First-principles data

[r2SCAN+rVV10] Cu2MgGeTe4 in I-4: computed least direct gap = 0.30 eV